First-principles data

We ran HSE06 on Sr2Zn2In2GaPb3 (space group No. 5) and found that its computed band gap is 0.0 eV.
We ran PBEsol on MgInAlSe3S (space group No. 1) (remark: doubtful) and found that its directional harmonic mean hole mass ⟨1/mh*⟩⁻¹ is 1.271 m_0.
We ran r²SCAN on AgPt5 (space group No. 12) and found that its theoretical density is 19.32 g cm⁻³, its mean nearest-neighbour distance is 2.756 Å, its lattice parameter a is 12.33 Å, its length of lattice vector b is 2.769 Å, its cell length c is 5.585 Å and its interaxial angle β in the conventional cell is 102.5 degrees.
We ran PBEsol on AgInSe2 (space group No. 166) (-0.75% biaxial strain in the (11-20) plane) and found that its minimum optical phonon frequency ω_min at the Γ point (imaginary modes negative) is 52.12 cm⁻¹.
When Li2InGaS3Se (space group No. 1) is calculated with PBEsol, the average electronic part of the relative permittivity is 5.343 and the zero-frequency electronic refractive index (directional average) is 2.312.
We ran PET-OMAD-S (machine-learned potential) on Sr2NF (space group No. 166) and found that its second-order elastic constant C44 is 35.04 GPa, its Hill-averaged Poisson ratio is 0.196, its polycrystalline longitudinal sound velocity is 4.818 km s⁻¹, its vt (polycrystal) is 2.964 km s⁻¹ and its Debye temperature from elastic constants is 369.0 K.
Experiment gives NiSi (Pnma) a formation enthalpy of -83.9 kJ/mol (298 K). When NiSi (space group No. 225) is calculated with PET-OMat-S (machine-learned potential), the heat of formation is 0.0 eV/atom.
We ran PBEsol on Na2CsNbO4 (space group I-42m) and found that its bulk modulus B is 40 GPa.
We ran rev-vdW-DF2 on Ga5Si (space group No. 189) and found that its atomic volume is 19 A^3/atom.
We ran WC on TaNbAu3 (space group No. 63) and found that its density of states N(E) averaged over approximately EF ± 0.2 eV is 0.664 states/eV per atom.
We ran PBEsol on SrLa2CSn (space group P4/mmm) and found that its density of states N(E) averaged over approximately EF ± 0.4 eV is 0.390 states/eV per atom and its frequency of the highest optical mode at Γ in the computed cell is 416.3 cm⁻¹.
We ran LDA on Ga2Al4Sb3As3 (space group No. 25) and found that its computed band gap is 0.5 eV.